third transition state in the aqueous cleavage of the Sn-N bond of Sn(OH)3-NHSn(OH)3 (a cluster model of the oxidised surface of a nitride of Sn) by HF2⁻, 3 further explicit waters, etchant at 1 mol/L, a path on which the metal first binds the new group; at this point: Sn-N breaks / ωB97M-V/SMD//B3LYP-D4 / bond order (Wiberg) of the Sn–N linkage to the departing fragment 0.03 / IAO net charge q(Sn) of the central atom 2.02 e / IAO atomic charge on the departing N atom -1.01 e